orthorhombic LuS3Y (space group Cmcm) was studied in r2SCAN+rVV10, where its formation enthalpy equals -2.47 eV atom⁻¹. hexagonal AlCCrTa (11-20) (space group P-6m2) (7.4 Å thin film) was studied in HSE06 hybrid DFT, where its D(E) averaged from about 0.2 eV below to about 0.2 eV above EF equals 0.254 states/eV per atom, its spin polarization ratio near the Fermi energy equals 8.29 % and its highest spin moment of any atom equals 2.949 Bohr magnetons. tetragonal MgMoZr2 (110) (space group P4/mmm) (4.8 Å thin film) was studied in r2SCAN meta-GGA, where its work function Φ equals 3.83 eV. tetragonal C4NbTa2Ti (110) (space group P4/mmm) (11.0 Å thin film) was studied in mTASK, where its work function Φ equals 2.74 eV. Within r2SCAN+SOC, tetragonal CaMgSb (space group I4/mmm) is found to have a D(E) averaged from about 0.4 eV below to about 0.4 eV above EF of 0.185 states/eV per atom. Within HISS, monoclinic As2AuIn (010) (space group C2/m) (3.7 Å thin film) is found to have a valence band maximum below the vacuum level of 4.91 eV. Ni2Mo3O8 (space group P63mc) was studied in PBEsol+DMFT, where its max. long-lived d moment (PM state) equals 1.905 Bohr magnetons and its largest instantaneous d-shell moment m_inst equals 1.938 Bohr magnetons. Within r2SCAN meta-GGA, cubic Cu2InNd (110) (space group Fm-3m) (4.7 Å thin film) is found to have a D(E) averaged from about 0.2 eV below to about 0.2 eV above EF of 1.138 states/eV per atom, a spin polarization ratio near the Fermi energy of 47.16 % and a highest spin moment of any atom of 3.214 Bohr magnetons. Within r2SCAN meta-GGA, high-pressure orthorhombic FeP4 (001) (10.9 Å thin film) is found to have a surface energy per unit area of 1.23 J/m^2. Within DFT (PBEsol), monoclinic La6PSb5 (010) (space group C2/m) (20.3 Å thin film) is found to have a work function Φ of 3.81 eV. Within HSE06 hybrid DFT, rhombohedral BaBiO3 (11-20) (9.3 Å thin film) is found to have an EA of 3.97 eV. cubic AuIn2Pd (110) (space group Fm-3m) (4.7 Å thin film) was studied in HSE06 hybrid DFT (remark: doubtful), where its D(E) averaged from about 0.2 eV below to about 0.2 eV above EF equals 0.257 states/eV per atom.